With GGA-PBEsol, we obtain for a (111) slab of Ag (elemental silver) [Fm-3m, cubic] (slab thickness = 11.7 Å) a density of states within about 0.2 eV of the Fermi level of 0.276 states/eV per atom.
Calculations on ZrTiSn2(100) [Pmn2_1, orthorhombic] (slab thickness = 8.5 Å) with r²SCAN yield a density of states within about 0.2 eV of the Fermi level of 0.709 states/eV per atom.